Computed values

Q: What does LAK on r2SCAN geometries give for GaSb (F-43m) with Sn on 3.12% of the Sb sites (5.5×10²⁰ cm⁻³) (periodic array of neutral dopants, at the undoped r2SCAN+rVV10 lattice, no spin-orbit coupling) (remark: not checked against measurements)?
A: The Fermi level position below the valence band maximum is 0.247 eV and the conduction band minimum relative to the Fermi level is 0.976 eV.

Task: estimate the HSE result for an Y dopant on a Ti site complexed with a F dopant on an O site (Y_{Ti}–F_{O}) in anatase TiO₂ in No. 141 (in its lowest form at each charge) (remark: not checked against measurements).
Answer: lowest eigenvalue of the elastic dipole tensor in charge state 0 (positive for lattice expansion) 18.0 eV, intermediate eigenvalue of the elastic dipole tensor in charge state 0 (positive for lattice expansion) 19.8 eV and maximum eigenvalue of the elastic dipole tensor P_ij for q = 0 (positive = expansive) 26.6 eV

Q: What does r2SCAN+rVV10 on r2SCAN geometries give for (11-20) cleavage of trigonal SiO₂ in No. 152 (α-quartz structure, a corrugated cut whose sides interlock by 1.05 Å, with O outermost on both sides) (remark: not checked against measurements; may depend on the slab's thickness)?
A: The rigid W_sep (both faces together, unrelaxed) is 7.84 J/m^2.

Task: estimate the r2SCAN molecular dynamics result for the recoil ejection of Ga from the surface of clean amorphous InGaZnO₄ surface (kick along the outward normal to the Ga atom, which has 4 Ga-O bonds to the surface and lies 1.28 Å below the highest atom, 1.16 nm² cell at 0 K, one trajectory after a recoil of 14.85 eV) (remark: a learned potential made the glass).
Answer: net upward shift of the gallium atom 8.45 fs into the trajectory 0.53 Å, net upward shift of the gallium atom 17.68 fs into the trajectory 1.07 Å, net upward shift of the gallium atom 26.18 fs into the trajectory 1.51 Å, net upward shift of the gallium atom 37.6 fs into the trajectory 2.04 Å, net upward shift of the gallium atom 50.47 fs into the trajectory 2.58 Å and net upward shift of the gallium atom 62.11 fs into the trajectory 3.02 Å

Task: estimate the harmonic transition-state theory on RPBE//rev-vdW-DF2 result for the reaction HCOOH* → HCOO* + H* on Rh(111) precovered with 1.3 acac per nm² (1.57 nm² cell, acac: acetylacetonate).
Answer: log10(k_f/s⁻¹) at 200 °C 11.4, log10(k_f/s⁻¹) at 300 °C 11.8, log10(k_f/s⁻¹) at 400 °C 12.1 and log10 of the reverse rate constant in s⁻¹ at 300 °C, per site at unit coverages 7.9

Q: What does LC-ωPBE-D3(BJ)/SMD//B3LYP-D4 give for F⁻ attack on a SiF₃-OSi(OH)₃ cluster representing SiO₂ with Si–O bond rupture in aqueous medium (2 further explicit waters, etchant at 1 mol/L, associative path) (remark: this method missed its lab check; the change with temperature is unreliable)?
A: The lg(k/s⁻¹) per bond from Eyring theory at 80 °C and c(etchant) = 1 mol/L is 6.2.

Q: What does r2SCAN ΔSCF on r2SCAN+rVV10 geometries give for a C atom (bonded to 2 H, N and C; one of 4 alike) of intact adsorbed Zr(NEtMe)4 on clean NiSi(010) slab (Miller indices referred to the Pnma cell with b shortest) (coverage 0.44 per nm²) (remark: not checked against measurements; the thin slab distorts; the surface is metastable, as it has a lower form; partly dissociated, with a bond stretched by over 18%)?
A: The initial-state part of the C 1s shift (relative to C bonded to 2 H, N and C in gaseous Zr(NEtMe)4, after adding the adsorbate-free surface's work function) is 1.47 eV.

Task: estimate the PBE0-D3(BJ)/SMD//B3LYP-D4 with 12 explicit outer waters result for the ionization equilibrium [B(C₂H₄NO₂)(OH)₂] + H₂O ⇌ H⁺ + [B(C₂H₄NO₂)(OH)₃]⁻ in water (ligand, in any protonation state: glycinate) (remark: the same calculation in ωB97M-V/SMD missed its lab check; the method's mean absolute error on like measurements is 2.2 log units).
Answer: pKa (25 °C) 6.9